Simulation summary

trigonal lutetium oxyselenide in P-3m1, No. 164, temperature: 300, carriers: electrons, doping: 19; r2SCAN; electrons' deformation potential 1.5 eV; electronic permittivity, as AMSET was given it 5.2; static permittivity, as AMSET was given it 13.6; polar phonon's effective energy 46 meV; longitudinal modulus, as AMSET was given it 226 GPa
orthorhombic NbSnO3F in Pna2_1, No. 33; r²SCAN+rVV10; theoretical least direct gap 2.61 eV
tetragonal AcNaO2 in I4_1/amd, No. 141; HSE06; theoretical least direct gap 3.53 eV; density 6.44 g/cm³
cubic Be4Ni3Co in Im-3m, No. 229; r2SCAN; phonon-limited resistivity at 300 K 3.7 μΩ cm
NaPd2S3 in P63mc; r²SCAN, of the electrons alone, at long wavelengths; birefringence 1.264; refractive index 3.244
orthorhombic BiKOCl2 in Cmcm, No. 63; G0W0 with spin-orbit coupling; theoretical band gap 5.47 eV
orthorhombic TaHfB3 in Cmcm, No. 63; r²SCAN, from the optical spectrum; plasma energy of the free electrons 4.26 eV
rhombohedral PaRbCl6 in R-3, No. 148; r²SCAN+rVV10; highest vibration at Γ, without the longitudinal shift 341 cm⁻¹; scattering efficiency of the strongest Raman line between 120 and 400 cm⁻¹ 360.9 10⁻⁹ per cm and steradian; scattering efficiency of all the Raman lines between 120 and 400 cm⁻¹, longitudinal ones aside 863.3 10⁻⁹ per cm and steradian; share of the strongest Raman line between 120 and 400 cm⁻¹ in the spectrum's area 41 %
K2PbF6 in P31c; r2SCAN; static permittivity 6.3
orthorhombic TiTl2O3 in Pnma, No. 62; r²SCAN+rVV10; shear modulus 15.8 GPa; Young's modulus 41.5 GPa
tetragonal Al2GaLi in P4/mmm, No. 123; r2SCAN; density 3.45 g/cm³; cohesive energy 3.02 eV/atom; states at Fermi level 0.284 per eV per atom
trigonal Mg4Bi2Te3I2 in P-3m1, No. 164; optB86b-vdW; density 5.60 g/cm³; energy above competing phases 36 meV/atom; states at Fermi level 0.05 per eV per atom